Calculated properties

unsupported ultrathin film of alpha-phase Ga2O3 (corundum, R-3c) consisting of 6 cation layers parallel to (11-20), indexed on a 5.0 × 5.0 × 13.4 Å cell, with 2 H2O taken up on each face per 39 Å² cell; r²SCAN+rVV10 (remark: not checked against measurements); mean cation Bader charge in cation layer 1 (counted from the surface, mean of both faces) 1.96 e; mean cation Bader charge in cation layer 2 (counted from the surface, mean of both faces) 1.97 e; mean cation Bader charge in cation layer 3 (counted from the surface, mean of both faces) 1.98 e
bare NiSi (010) substrate (Pnma axes, b < a, c), N atom (bonded to 3 H, and to Si of the surface) of intact adsorbed NH3, coverage 0.89 per nm²; r²SCAN ΔSCF on r²SCAN+rVV10 geometries (remark: not checked against measurements; the thin slab distorts; the surface is metastable, as it has a lower form); core-level N 1s binding-energy shift (relative to N bonded to 3 H in gaseous NH3, after adding the adsorbate-free surface's work function) 0.43 eV; initial-state part of the N 1s shift (relative to N bonded to 3 H in gaseous NH3, after adding the adsorbate-free surface's work function) 3.99 eV; final-state (screening) part of the N 1s shift (relative to N bonded to 3 H in gaseous NH3, after adding the adsorbate-free surface's work function) -3.56 eV
Al(Me-amd)(CH3)2 adsorbed on Cu(111), Me-amd: N,N'-dimethylacetamidinate; detailed balance with unit sticking on optB88-vdW//rev-vdW-DF2 (remark: the same calculation in rev-vdW-DF2 missed its lab check on binding energies); log10 of the desorption rate constant in s⁻¹ (200 °C) 9.8; log10 of the desorption rate constant in s⁻¹ (300 °C) 11.6; log10 of the desorption rate constant in s⁻¹ (400 °C) 12.9
Ge-doped polar orthorhombic Hf0.5Zr0.5O2 (Pca2₁) with Ge on 3.12% of cation sites, stress-free, one quasi-random Zr16Hf15GeO64 cell, single domain, axis 1 the long one and 3 along the polarization as counted from fluorite; r²SCAN+rVV10 (remark: not checked against measurements); piezoelectric constant d33 -2.3 pm/V; piezoelectric constant d31 -3.6 pm/V; piezoelectric constant d32 -2.3 pm/V; piezoelectric constant d15 -3.5 pm/V; piezoelectric constant d24 8.4 pm/V; piezoelectric constant d33,f of a clamped film (along c) -4.08 pm/V
wurtzite ZnO in P63mc, Ga on Zn's site next to a vacancy of Zn, charge +1, spin 1, about Cs symmetry, nucleus: Zn with 4 O at 1.94 to 2.00 Å, 2.0 Å from the atom with the most spin, mean of 2 alike, the lower in isotropic coupling's size of 2 such; PBEsol on HSE06 geometries (remark: the isotropic part lacks core polarization); isotropic ⁶⁷Zn hyperfine coupling a -7.86 MHz; axial ⁶⁷Zn hyperfine coupling b (A∥ = a + 2b) -1.00 MHz
GaEt3 adsorbed on bare RuAl(110), coverage 1.00 per nm², intact; r²SCAN+rVV10 (remark: this method missed its lab check; partly dissociated, with a bond stretched by over 18%; at best metastable, as a reacted form is lower in r2SCAN+rVV10); adsorption energy (negative if bound) -2.44 eV
reactant complex of the gas-phase reaction Mo(MeCp)(CO)2(NO) + SiH(NH2)3 → MoH(CO)2(NO) + Si(NH2)3(cyclo[C(CH3)CHCHCHCH]), singlet; second reactant: a molecular model of a hydride on nitride; surface modeled: silicon nitride; ωB97X-D3(BJ); Mo-C distance (bond that the reaction breaks) 2.33 Å; Mo-C Mayer bond order (bond that the reaction breaks) 1.80; Si-H distance (bond that the reaction breaks) 1.49 Å; Si-H Mayer bond order (bond that the reaction breaks) 0.95; Mo-H distance (bond that the reaction forms) 3.77 Å; Mo-H Mayer bond order (bond that the reaction forms) 0.00
anatase TiO2 in I41/amd, Pb on Ti's site; HSE06 (remark: this charge state isn't settled); distance from the Pb atom to its nearest neighbour, O (charge +4) 2.02 Å; displacement of the Pb atom from the lattice site (charge +4) 0.20 Å; distance from the Pb atom to its nearest neighbour, O (charge +3) 2.03 Å; displacement of the Pb atom from the lattice site (charge +3) 0.09 Å; distance from the Pb atom to its nearest neighbour, O (charge 0) 2.08 Å; displacement of the Pb atom from the lattice site (charge 0) 0.00 Å
a-HfO2/a-SiO2 stack, O atom (bonded to 1 H at 0.96 Å, 1 Si at 1.71 Å and 1 Hf at 2.24 Å; bonded to the added H; 1.8 Å into the amorphous SiO2 from the interface) at interstitial H (charge +1; 2.3 Å into the amorphous SiO2 from the interface) in a stack; r²SCAN ΔSCF on HSE06 geometries (remark: atoms' shifts narrowly missed their lab check; one small model of the interface; includes a wider rearrangement of the stack; atoms move off their sites); core-level O 1s binding-energy shift (relative to the same atom without the defect) 1.41 eV
one added water molecule (whole or as two hydroxyls) in amorphous In-Ga-Zn oxide (In:Ga:Zn = 3:2:1), at a site beside a void where it rests at charge 0 as two hydroxyls, with O bonded to In at 2.11 Å, In at 2.14 Å, and O bonded to Zn at 1.99 Å, In at 2.06 Å, Fermi level at the conduction band minimum, against water vapour; DD-PBE0 (remark: a learned potential made the glass; not checked against measurements, and a related check on crystals missed; without dispersion; one site in one model); formation energy (charge 0) -0.92 eV
gas-phase reaction YCp3 → YCp2 + Cp; PBE0-D3(BJ) (remark: not checked against measurements); bond dissociation enthalpy at 298 K 388.2 kJ/mol; reaction entropy at 298 K and 1 bar 227 J/(mol K)
amorphous HfAl2O5 network, reaction Al-O + H2O → Al-OH + H-O of one molecule with one Al-O bond, at one 1.77 Å bond picked as typical, with the attacked Al bonded to 4 O, and the leaving O to 2 Al and 1 Hf at angles of 113° and 142° to the bond, in the product; r²SCAN+rVV10 (remark: a learned potential made the glass; other bonds change too; the attacked bond doesn't fully break); distance from the attacked Al to the leaving O 1.88 Å; distance from the attacked Al to the molecule's O 1.93 Å; distance from the molecule's O to the transferred H 3.51 Å; distance from the leaving O to the transferred H 1.00 Å
amorphous form of InGaZnO4, O atom (bonded to 1 Ga and 3 Zn; 3.66 Å from the defect) at interstitial H (charge -1; as a hydroxyl; nearest metals Zn at 2.6 Å, Zn at 2.7 Å, In at 2.7 Å, In at 2.9 Å and Zn at 3.4 Å); LAK on r²SCAN geometries (remark: such values missed their lab check; a learned potential made the glass; it may ionize in a larger cell; metals trap two of the electrons, and in HSE06 such forms are almost never as stable as charge +1); quadrupole coupling C_Q of ¹⁷O 1.88 MHz
amorphous In-Zn oxide (In:Zn = 1:1), O atom (of a hydroxyl; neighbours Zn at 2.06 Å (which has 4 O), In at 2.30 Å (6 O), In at 2.37 Å (6 O); H at 0.970 Å; 0.97 Å from the defect) at interstitial H (charge -1; as a hydroxyl; nearest metals Zn at 2.7 Å, In at 2.7 Å, In at 2.8 Å, Zn at 2.8 Å and In at 3.0 Å); r²SCAN (remark: not checked against measurements; a learned potential made the glass; it may ionize in a larger cell; metals trap two of the electrons, and in HSE06 such forms are almost never as stable as charge +1; includes a lasting rearrangement of the glass; without the cell's charged background, about 0.2 eV higher per unit of positive charge; with the core hole its sign may differ); initial-state O 1s binding-energy shift (relative to its element's mean in the defect-free film) 0.64 eV; initial-state O 1s binding-energy shift (relative to the same atom without the defect) 0.94 eV
Si(CH3)(OH)2–OSiH3 + NH3 (aqueous Si–O cleavage, low-k organosilicate cluster model), 3 further explicit waters, etchant at 1 mol/L, associative path; DLPNO-CCSD(T)/CBS//B3LYP-D4 plus ωB97M-V/SMD solvation (remark: this method missed its lab check; the change with temperature is unreliable); log10 of the Eyring rate per bond in s⁻¹ (80 °C, 1 mol/L of etchant) -6.6
Co/1T-TiS2 monolayer with one upper-face S monovacancy (one Co atom, no substrate), at its deepest site; r²SCAN+rVV10 (remark: the spin state depends on the k-mesh); Hirshfeld moment of Co 0.00 μB; net spin moment 0 μB
O interstitial in amorphous In-Zn-O (In:Zn = 1:2); r²SCAN (remark: a learned potential made the glass; not checked against measurements, and a related check on crystals missed); standard deviation over sites of the transition level (0/-2) 0.23 eV; standard deviation over sites of the transition level above valence band (0/-2) 0.20 eV
Al-doped antipolar orthorhombic Pbca HfO2 with 6.25% Al on the cation sites and 1.56% charge-compensating O vacancies on the O sites, clamped to the polar phase's (111) plane at -2% biaxial strain, in its own lowest orientation, one quasi-random Hf30Al2O63 cell; PBEsol (remark: not checked against measurements; the polar phase is strongly distorted); energy relative to the polar Pca21 film 0.4 meV per formula unit
Si44N62H26 supercell representing amorphous SiN:H with 20 at% H, one CH4 molecule, at one cell's bottleneck, in a ring of 9 Si and 9 N atoms, centred 1.72 Å from the nearest atom of the undisturbed glass, closest contact H to H 1.74 Å; transition-state theory on r²SCAN+rVV10 (remark: not checked against measurements; the glass is a bond-switching model; uncertain by an order of magnitude or more; a real film may be far more permeable); log10 of the permeability in mol/(m s Pa) (that cell's, dilute gas, 25 °C) -46.8; log10 of the permeability in mol/(m s Pa) (that cell's, dilute gas, 200 °C) -35.3; log10 of the permeability in mol/(m s Pa) (that cell's, dilute gas, 400 °C) -29.5
gas-phase reaction WHCl3 → WCl2 + HCl; transition-state theory on PBE0-D3(BJ) (remark: not checked against measurements; the products need a change of spin); log10 of the high-pressure rate constant in s⁻¹ (200 °C) -19.7; log10 of the high-pressure rate constant in s⁻¹ (300 °C) -13.8; log10 of the high-pressure rate constant in s⁻¹ (400 °C) -9.6
transition state of the gas-phase reaction HfCpCl3 + SiF(OSiH3)3 → HfCl3F + Si(OSiH3)3(cyclo[CHCHCHCHCH]), singlet path; second reactant: a molecular model of a fluoride; surface modeled: silica; ωB97X-D3(BJ); magnitude of the imaginary frequency 146 cm-1; total Hirshfeld charge on the first reactant's atoms 0.10 e
TiCl4 adsorbed at the bare (0001) face of α-Al2O3, coverage 0.73 per nm², intact; r²SCAN+rVV10 (remark: partly dissociated, with a bond stretched by over 18%); deformation energy of the surface 3.19 eV; deformation energy of the adsorbate 5.22 eV; interaction energy of the deformed adsorbate and surface -11.89 eV; nonlocal dispersion term of the adsorption energy -0.59 eV; zero-point energy change on adsorption 0.05 eV; highest harmonic wavenumber of the adsorbate 423 cm-1
wurtzite AlN, substitutional Ga impurity at the Al site (GaAl), with the pure elements as reservoirs; rev-vdW-DF2 with HSE06 band edges (remark: not checked against measurements); formation energy with Fermi level in mid gap 2.01 eV; most stable charge with Fermi level in mid gap 0.00 e
perovskite (SrTiO3)_8 containing 4 substitutional Ca at Sr positions, one quasi-random cell, (001) film at 0% biaxial strain, space group Pm, pseudocubic axes a ≤ b, single domain at 0 K and fixed strain; PBEsol (remark: the same calculation in r2SCAN+rVV10 missed its lab check; the perovskite cell's tilts and polarity may come from its cation order; for one orientation of the dopants; the cell is polar, so this may be a frozen ferroelectric's response; omits the quantum motion that keeps real SrTiO3 non-polar); mean static permittivity 146; static permittivity normal to the film 172; static permittivity along a 51.1; static permittivity along b 215; static permittivity along c 172
β-ZrF4(100) slab, reaction Zr(hfac)3* + F* → Zr vacancy + ZrF(hfac)3(g) at a top Zr atom (originally bonded to 6 F), 1.54 nm² cell; rev-vdW-DF2//r²SCAN+rVV10 (remark: not checked against measurements; a state may be metastable; crowded by its periodic images); desorption energy of the etch product 1.71 eV
diamond (C), native C interstitial (C(i)), charge +1, spin 1/2, about D2 symmetry, nucleus: C with 4 C at 1.52 to 1.54 Å, 4.64 Å from the atom with the most spin, mean of 4 alike; r²SCAN on HSE06 geometries; net spin on the atom (in its Voronoi cell) 0.004 electrons
layer of O adatoms on the Si-terminated (110) surface of Mo3Si, 1.35 nm² cell; optB88-vdW//rev-vdW-DF2 (remark: not checked against measurements; the surface itself rearranges); mean formation energy per adsorbate (11.8 per nm², against O2(g)) -3.35 eV; mean formation energy per adsorbate (14.8 per nm², against O2(g)) -3.27 eV; mean formation energy per adsorbate (16.3 per nm², against O2(g)) -3.20 eV; mean formation energy per adsorbate (20.7 per nm², against O2(g)) -2.99 eV
polar orthorhombic (Pca21) Hf0.5Zr0.5O2 with Ta on 3.12% of the cation sites and N on 1.56% of the anion sites, stress-free, one quasi-random Zr16Hf15TaO63N cell, uniform polarization reversal with oxygen crossing the cation planes, through Pbcm; r²SCAN+rVV10 (remark: this method missed its lab check; real films switch at far lower fields); intrinsic coercive field from the path's steepest slope (forward) 16.0 MV/cm; intrinsic coercive field from the path's steepest slope (backward) 15.7 MV/cm
CH3CH2CHC* → CH3CHCHC* + H* on N/Ti-terminated TiN(100); RPBE//rev-vdW-DF2 (remark: not checked against measurements); reaction energy (each species adsorbed separately) 1.13 eV
hexagonal Si3N4 in P63/m, No. 176, β-Si3N4-type structure, in shear on (01-10) along [2-1-10], other stresses relaxed; r²SCAN; stiffness of the softest long-wavelength acoustic wave (at 19.2% shear strain) 34.0 GPa
absorbed moisture (a single H2O, molecular or as two -OH groups) in amorphous indium-gallium-zinc oxide with a metal atom ratio of 1:4:1, at a site beside a void where it rests at charge 0 as two hydroxyls, with O bonded to Ga at 1.84 Å, Zn at 2.09 Å, and O bonded to In at 2.21 Å, In at 2.26 Å, In at 2.44 Å, Fermi level at the conduction band minimum, against water vapour; HSE06 (relaxed in HSE06) (remark: a learned potential made the glass; not checked against measurements, and a related check on crystals missed; without dispersion; one site in one model); formation energy (charge 0) -0.92 eV
adsorbed C atom on O-precovered Rh(211), O precoverage 19.7 × 10¹⁴ cm⁻², 1.07 nm² cell; rev-vdW-DF2 (remark: the surface itself rearranges; the layer rearranges into a higher form than its reference, and a lower one may exist; an adsorbed state may be short-lived; may include a further rebuilding of the surface); shortest bond from adsorbate C to surface Rh 1.95 Å